{"compound": "FeNbF6", "space_group": "Fm-3m, #225", "system": "FM ordering", "method": "MS0", "density of states within about 0.4 eV of the Fermi level [states/eV per atom]": 0.588, "spin polarisation near the Fermi level [%]": -100, "largest spin moment on one atom [μB]": 3.728}